Compound	Space group	Method	Shear modulus [GPa]	E-modulus [GPa]
MnTl$_{3}$O$_{4}$	P6$_{3}$, No. 173	r2SCAN+U	8	19
LiLu2AgMg8S12	F222	DFT-r2SCAN	48	119
W$_{9}$O$_{22}$N$_{2}$	Cmmm, No. 65	DFT-PBEsol	99	260
Sr4Sb2Se	I-42d	r2SCAN+rVV10	22	54
CdTlRbSe$_{3}$	C2/c, No. 15	r2SCAN+rVV10	9	24
NbTcSi	P-62m	DFT-r2SCAN	123	317
Bi2RuTe4	R-3m	r2SCAN+rVV10	22	55
Co$_{2}$Bi$_{2}$BaO$_{8}$	R$\bar{3}$, No. 148	r2SCAN+U	24	63
chalcopyrite LiGaTe2	I-42d	r2SCAN+rVV10	14	37
ordered CdSe$_{0.5}$S$_{0.5}$	Pmc2$_{1}$, No. 26	DFT-r2SCAN	16	43
HfSc$_{2}$LiO$_{2}$N$_{2}$	R$\bar{3}$m, No. 166	r2SCAN+rVV10	106	261
Nb$_{3}$InS$_{6}$	P$\bar{6}$2m, No. 189	DFT-r2SCAN	32	81
Mn$_{2}$Sb$_{2}$S$_{5}$	C2/m, No. 12	r2SCAN+rVV10	25	66
Be$_{2}$MnAs$_{2}$	P$\bar{3}$m1, No. 164	DFT-r2SCAN	47.8	121
Pb$_{2}$Cu$_{2}$Pt$_{4}$Ni$_{4}$Y$_{5}$Lu$_{5}$Sb$_{8}$	I$\bar{4}$, No. 82	DFT-r2SCAN	55.1	139
Rh2InP	Pmmn	DFT-r2SCAN	67	177
Be$_{2}$Si$_{8}$C$_{9}$	P$\bar{4}$m2, No. 115	DFT-r2SCAN	207	475
Hf3Ge	P42/n	DFT-r2SCAN	69	175
Ni$_{3}$SiO$_{5}$	C2/m, No. 12	DFT-r2SCAN	99	252
MoNb$_{8}$C$_{9}$	I4/mmm, No. 139	DFT-r2SCAN	210	514
AgCu$_{2}$Pd$_{4}$H$_{3}$	I4mm, No. 107	r2SCAN+rVV10	48	131
Sn$_{3}$As$_{4}$	I$\bar{4}$2m, No. 121	r2SCAN+rVV10	24	61
Ge3Si	I-42d	DFT-r2SCAN	60	142
MoTi$_{3}$C$_{4}$	Cmmm, No. 65	DFT-r2SCAN	210	507